DFT results

SrCoAl2 [Cmcm] by r2SCAN → interband ε2 (3 eV) 9.9, interband ε2 (5 eV) 5.5
SrCa6Mg5 [Cmmm] by r2SCAN → interband ε2 (3 eV) 4.0, interband ε2 (5 eV) 2.8
Zn6Ga5 [C2/m] by r2SCAN → interband ε2 (0.5 eV) 215, interband ε2 (0.75 eV) 123, interband ε2 (1 eV) 89, interband ε2 (1.25 eV) 76, interband ε2 (1.5 eV) 62, interband ε2 (2 eV) 30
Er2Rh3Ge [R-3m] by r2SCAN → interband ε2 (0.5 eV) 33, interband ε2 (0.75 eV) 40, interband ε2 (1 eV) 34, interband ε2 (1.25 eV) 33, interband ε2 (1.5 eV) 31, interband ε2 (2 eV) 24
NbHfB4 [#191] by r2SCAN → interband ε2 (3 eV) 13, interband ε2 (5 eV) 8.7
Ga5Ta6 [#194] by r2SCAN → interband ε2 (3 eV) 16, interband ε2 (5 eV) 11
Au2CuTe4 [#12] by r2SCAN → interband ε2 (0.5 eV) 116, interband ε2 (0.75 eV) 76, interband ε2 (1 eV) 46, interband ε2 (1.25 eV) 24, interband ε2 (1.5 eV) 14, interband ε2 (2 eV) 6.4
AlGaPt4Sc2 [#38] by r2SCAN → interband ε2 (3 eV) 11, interband ε2 (5 eV) 10
Sn3Ca4Sr3N2 [#65] by r2SCAN → interband ε2 (0.5 eV) 9.2, interband ε2 (0.75 eV) 5.5, interband ε2 (1 eV) 5.9, interband ε2 (1.25 eV) 7.0, interband ε2 (1.5 eV) 8.2, interband ε2 (2 eV) 9.2
In3Ni2Zr3 [#189] by r2SCAN → interband ε2 (0.5 eV) 48, interband ε2 (0.75 eV) 20, interband ε2 (1 eV) 27, interband ε2 (1.25 eV) 39, interband ε2 (1.5 eV) 37, interband ε2 (2 eV) 22
Al3Cu [#62] by r2SCAN → interband ε2 (3 eV) 15, interband ε2 (5 eV) 3.6
Pa2ThO6 [#164] by r2SCAN → interband ε2 (0.5 eV) 31, interband ε2 (0.75 eV) 18, interband ε2 (1 eV) 4.9, interband ε2 (1.25 eV) 3.6, interband ε2 (1.5 eV) 2.9, interband ε2 (2 eV) 1.6